Calculated properties

We ran HSE06 on VRuAgZn (F-43m, no. 216) (same cell size and shape as VRuRhZn) and found that its net moment is 0.5 μB per atom.